{"compound": "cubic C", "space_group": "Fd-3m, #227", "system": "substitutional Al dopant neighboring a substitutional Be dopant (Al(C)–Be(C)), charge +1, spin 1, about C3v symmetry, nucleus: C with 3 C at 1.51 to 1.58 Å, 1 Be at 1.66 Å and 1 Al at 2.14 Å, 3.02 Å from the atom with the most spin, mean of 3 alike", "method": "r2SCAN on HSE06 geometries", "remark": "in a test radical the isotropic part was over 25% off the all-electron value", "A_iso(¹³C) [MHz]": 4.87, "dipolar part of the ¹³C hyperfine interaction, (A∥ − A_iso)/2 [MHz]": 2.50}
{"compound": "4H-SiC", "system": "Be on the Si site neighboring Ge on the Si site (Be(Si)–Ge(Si)), 4H polytype, charge -1, spin 1/2, on the hexagonal site of Si and the hexagonal site of Si, about C1 symmetry, nucleus: C with 4 Si at 1.88 to 1.90 Å, 2.97 Å from the atom with the most spin, mean of 2 alike", "method": "DD-PBE0 on HSE06 geometries", "A_iso(¹³C) [MHz]": 9.20, "dipolar part of the ¹³C hyperfine interaction, (A∥ − A_iso)/2 [MHz]": 4.15, "local spin population from Voronoi analysis [electrons]": 0.037}